Simulation summary

According to rSCAN, PbC5 (P3m1) has a density of states within about 0.2 eV of the Fermi level of 0.148 states/eV per atom.

At the DFT (PBEsol) level, ordered Hf<sub>0.25</sub>Zr<sub>0.5</sub>Ti<sub>0.25</sub>S<sub>2</sub> (P-42m, no. 111) (remark: doubtful) shows a hole mass (harmonic mean over directions) of 0.499 m_e.

According to DFT-LDA, ordered Mg<sub>0.6</sub>Zn<sub>0.4</sub>S (I4/mmm, no. 139) has a volume of 16.5 Å³/atom.

According to DFT (PBE), Ta<sub>3</sub>AlC<sub>2</sub> MAX phase (remark: doubtful: it includes the strain energy of another functional's geometry) has a formation energy of -0.62 eV/atom.